Simulation summary

* ordered Zr0.125Ti0.875N [Fm-3m, No. 225]: DFT-r2SCAN principal EFG component V_zz at the Zr site 0.00 ×10²¹ V/m²
* A15 Mo3Ga: DFT-r2SCAN principal EFG component V_zz at the Mo site 8.13 ×10²¹ V/m², EFG asymmetry parameter η at the Mo site 0.00, Mo NQCC (absolute value) 4.33 MHz, highest nuclear quadrupole resonance frequency of molybdenum 1.30 MHz, principal EFG component V_zz at the Ga site 0.00 ×10²¹ V/m²
* Sc2Rh5AgB2 [P4/mbm, No. 127]: DFT-r2SCAN principal EFG component V_zz at the Sc site 1.61 ×10²¹ V/m², EFG asymmetry parameter η at the Sc site 0.96, Sc NQCC (absolute value) 8.55 MHz, highest nuclear quadrupole resonance frequency of scandium 1.65 MHz, principal EFG component V_zz at the B site 0.48 ×10²¹ V/m², EFG asymmetry parameter η at the B site 0.45
* La3AgGeTe7 [P63, No. 173]: r2SCAN+rVV10 principal EFG component V_zz at the Ag site 14.5 ×10²¹ V/m², EFG asymmetry parameter η at the Ag site 0.00, principal EFG component V_zz at the La site -5.09 ×10²¹ V/m², EFG asymmetry parameter η at the La site 0.89, La NQCC (absolute value) 25.3 MHz, highest nuclear quadrupole resonance frequency of lanthanum 4.96 MHz